Calculated properties

## hydroxylated monoclinic HfO2(-111) with 2.3 terminal and 2.3 bridging OH per nm², ordered monolayer of the aminosilane C16H37NSi (O-H* + R-SiMe2(NMe2) → O-SiMe2R* + HNMe2, R = dodecyl), 2.29 molecules per nm², 1 per cell
BEEF-vdW on rev-vdW-DF2 geometries results
remark: not checked against measurements
monolayer formation energy per molecule from the uncoated substrate and the vapor (negative values favorable): -1.62 eV

## α-cristobalite SiO2(101) with 4.9 single silanols per nm², C atom (in a molecule with no bond to the surface; bonded to 3 H and N; one of 4 alike) of intact adsorbed Zr(NEtMe)4, coverage 0.61 per nm²
r2SCAN+rVV10 results
remark: at best metastable, as a reacted form is lower
shortest C-H bond distance: 1.09 Å
longest C–H bond length: 1.10 Å
d(C–N): 1.45 Å
vertical distance above the highest heavy atom of the adsorbate-free surface: 5.7 Å

## a-InZnO (In:Zn = 1:3), H atom (neighbours Zn at 1.56 Å (which has 3 O); nearest O at 2.61 and 2.67 Å) at interstitial H (charge -1; as H on metal; nearest metals Zn at 1.6 Å, Zn at 2.4 Å, Zn at 2.4 Å, Zn at 2.7 Å and Zn at 3.2 Å)
HSE06 on r2SCAN geometries results
remark: such values missed their lab check, which had only other elements; a learned potential made the glass; usually not the lowest form at this charge; includes a lasting rearrangement of the glass
²H quadrupole coupling constant C_Q: 0.072 MHz
electric field gradient asymmetry parameter: 0.06

## a shorted capacitor of wurtzite GaN (0001) between V-ended VN(111) electrodes, 8 cation planes thick, rock-salt VN strained to fit the film, single domain
PBEsol with a finer k-mesh on r2SCAN+rVV10 geometries results
remark: the same calculation in HSE06 missed its lab check; an interface reacted; carriers spilled into the film in r2SCAN+rVV10, so barriers and fields reflect a pinned band edge, not the interface; in GaN, electron barriers came out too high and hole barriers too low
conduction-band offset from the electrode Fermi level (P away from the interface): -0.80 eV
n-type Schottky barrier with polarisation pointing towards the interface: 1.19 eV
hole barrier height for polarization directed away from the interface: 2.67 eV
φBp at the interface where P points from the film into the electrode: 0.68 eV

## wurtzite aluminium nitride (space group P63mc, no. 186), (Sc_Al–Y_Al) defect complex, in its lowest form at each charge
HSE06 results
remark: the pair may not be bound; not checked against measurements
lowest eigenvalue of the elastic dipole tensor in charge state +1, with the Fermi level at the VBM (positive for lattice expansion): 22.9 eV
middle of the three eigenvalues of the elastic dipole P, charge state q = +1, Fermi level pinned at the VBM, P > 0 for expansion: 25.2 eV
most positive principal value of the elastic dipole tensor for charge state +1, Fermi level pinned at the VBM (positive for an expansive defect): 27.4 eV

## HfZrO4 (hafnium zirconate) (space group Pc, no. 7), (Al_Zr–W_Hf) defect complex, polar orthorhombic phase, Hf and Zr in alternate (001) planes, charge 0, spin 1/2, about C1 symmetry, nucleus: W with 7 O at 1.91 to 2.25 Å, part of the defect and with the most spin
DD-PBE0 on HSE06 geometries results
remark: transition-metal guests' couplings missed their lab check; the orbital term is left out, and may be large; the isotropic part lacks core polarization
axial hyperfine parameter b for ¹⁸³W (with A∥ = a + 2b): -34.7 MHz

## gaseous Ge(OH)2, name: dihydroxogermanium
G0W0@ωB97X-D3(BJ)//ωB97X-D3(BJ) results
remark: not checked against measurements
negative of the energy of occupied level 8 relative to vacuum, counted from the highest, degenerate levels grouped: 30.4 eV
negative of the energy of occupied level 9 relative to vacuum, counted from the highest, degenerate levels grouped: 31.1 eV

## thermal ALD of Mo on Mo(110) from MoCl4, then AlH3(N(CH3)3), doses: 10 Pa for 2 s then 100 Pa for 10 s, with 5 s purges
a mean-field microkinetic model on rev-vdW-DF2 (worse than guessing on published processes) results
remark: this model missed its lab check; saturation is unsure, as dense layers rebuild the surface; by-products leave only because the model's crowding weakens their binding; the cycles deposit an excess of the co-reactant's metal, off the film's composition, with solid C favoured; the co-reactant alone keeps depositing its own metal; not yet steady
net Mo GPC at 300 °C: 24 atoms/nm²

## Pd2Si (dipalladium silicide) (space group P-62m, no. 189), bound He–vacancy pair, with the vacancy on the Si site,, the lowest of the inequivalent Si sites, He next to 9 Pd
RPBE on rescaled r2SCAN geometries results
remark: not checked against measurements
vacancy trapping energy of interstitial helium neglecting zero-point energy (positive when trapping is favorable): 0.93 eV
He–vacancy binding energy (relative to interstitial He, positive for attraction, with r2SCAN ZPE correction): 0.94 eV

## amorphous InGaZnO_x (In/Ga/Zn molar ratio 4/1/1), O atom (bonded to 2 In and 1 Zn at 1.84 to 2.06 Å), defect-free, quenched sample 6
r2SCAN results
remark: such values missed their lab check; a learned potential made the glass
oxygen-17 quadrupolar coupling C_Q: 5.47 MHz
electric field gradient asymmetry parameter: 0.66

## the gas-phase protolysis Rh(CH2CHCHCH2)Cp + CH3OH → Rh(CH2CHCHCH2)(CH3O) + CpH
r2SCAN-D4//ωB97X-D3(BJ) results
remark: the same calculation in ωB97M-V missed its lab check on transition metals' reaction enthalpies
ΔH of reaction at 298 K: 161.3 kJ/mol

## fluorinated alpha-Al2O3(0001), 10.2 F/nm², ligand transfer F* + BBr3 → Br* + BFBr2, which hands Br to a top Al atom (originally bonded to 2 O and 2 F), 1.37 nm² cell
r2SCAN+rVV10 results
remark: the starting site has a lower form
ΔZPE of adsorption before reaction: 0.01 eV
ΔZPE of reaction (separated reactants → separated products): 0.01 eV

## c-Si (Fd-3m) at a substitutional Zn doping level of 7.7×10²⁰ cm⁻³ (atomic fraction 1.56%), periodic array of neutral dopants, at the undoped r2SCAN lattice, no spin-orbit coupling
HSE06 on r2SCAN geometries results
remark: not checked against measurements; its carriers are neither clearly free nor bound; the valence band edge is ill-defined
computed average energy above Ev of the dopant-induced gap band in the minority-spin channel: 0.35 eV
computed offset from the valence band maximum to the lower edge of the minority-spin in-gap dopant band: 0.09 eV
computed highest energy of the dopant-induced gap band in the minority spin channel with respect to the VBM: 0.55 eV
electron filling of the in-gap impurity band (minority spin): 0.0 %
percentage zinc character of the dopant-induced in-gap band in the minority spin channel: 15 %
combined contribution of the sites adjacent to the Zn dopant to the spin-minority defect band in the gap: 29 %

## amorphous Si4O5N2, reaction Si-N + HCl → Si-Cl + H-N of one molecule with one Si-N bond, mean over 3 typical bonds
rev-vdW-DF2 on r2SCAN+rVV10 geometries results
remark: barely checked against measurements; a learned potential made the glass; probably about 0.2 eV too low, to judge by coupled cluster on molecules; many such bonds gave no path; at some sites the attacked bond doesn't fully break; at some sites a higher saddle may lie on the way
ETS (vs. free gas + empty glass): 1.32 eV
activation energy Ea from the lowest-energy pre-reaction state at the bond: 1.25 eV

## aqueous cleavage of the Si-Si bond of SiH2(NH2)-SiH3 (a cluster model of silicon-rich nitride) by HF2⁻, 3 further explicit waters, etchant at 1 mol/L, associative path
ωB97M-V/SMD//B3LYP-D4 results
remark: this method missed its lab check; the change with temperature is unreliable
maximum Gibbs energy rise from the reactants or any minimum to a later transition state at 80 °C: 50.5 kJ/mol
log₁₀(k_TST/s⁻¹) per bond (80 °C, [etchant] = 1 M): 5.4

## diamond (Fd-3m) with 3.12% of the C atoms replaced by Sn (5.5×10²¹ cm⁻³), periodic array of neutral dopants, at the undoped r2SCAN lattice, no spin-orbit coupling
HSE06 on r2SCAN geometries results
remark: not checked against measurements
doping-induced shift of the lowest sublevel of the split valence band edge: -1.535 eV
spectral weight of the lowest sublevel of the split valence band edge: 29 %
ΔE on doping of the 2nd-lowest split VBM level: 0.773 eV
spectral weight of the second-lowest sublevel of the split valence band edge: 62 %